Calculated properties

ScSnIO6 in P312
functional: BLYP
remark: doubtful
mean electronic dielectric constant ε∞: 5.301
long-wavelength refractive index n∞ averaged over polarisation directions: 2.302

cubic dicalcium germanide, under biaxial strain of +1.5% in the (001) plane, other dimensions fixed
functional: HSE06
calculated minimum direct band gap: 1.073 eV

Al6N5P in P31m
functional: EV93
remark: doubtful
direction-averaged hole mass mh (harmonic mean): 0.888 m₀

AlPO4 in I-4
functional: PET-OMAD-S (machine-learned potential)
remark: without LO-TO splitting
maximum zone-center phonon frequency (no LO-TO splitting): 1084 cm-1

ScNiAs in F-43m, #216
functional: PBEsol
C44: 78.48 GPa
ν_VRH: 0.258
longitudinal sound velocity vl (polycrystalline): 6.079 km s⁻¹
aggregate shear-wave velocity VS: 3.471 km s⁻¹
Debye temperature (elastic): 456.4 K

LiCu2SbS4 in I-42m, #121
functional: SevenNet-0 (machine-learned potential)
heat of formation: -0.44 eV/atom

CsKPb2O3 in C2
functional: PBEsol+D3
heat of formation: -1.40 eV/atom

CsKZrF6 in P312
functional: PET-MAD-S 1.6 (machine-learned potential)
remark: without LO-TO splitting
maximum zone-center phonon frequency (no LO-TO splitting): 564 cm-1

Ga3Al3TeSe2S3 in P31m, #157, +2% isotropic strain within the (0001) plane
functional: rVV10
atomic volume: 25.6 Å3/atom

CsOsF6 (cesium hexafluoroosmate(V)) in R-3m, #166, in the unit cell of FrOsF6
functional: PBEsol
remark: without LO-TO splitting
maximum zone-center phonon frequency (no LO-TO splitting): 661 cm-1

alpha-aluminium fluoride in R-3c, #167
functional: PBEsol
C44: 74.05 GPa
Γ-point frequency of the computational cell's topmost phonon branch: 694.1 cm-1
ν_VRH: -0.012
longitudinal sound velocity vl (polycrystalline): 6.253 km s⁻¹
aggregate shear-wave velocity VS: 4.447 km s⁻¹
Debye temperature (elastic): 644.1 K

SnTiS2Se2 in P3m1, #156
functional: SCAN0
calculated minimum direct band gap: 1.787 eV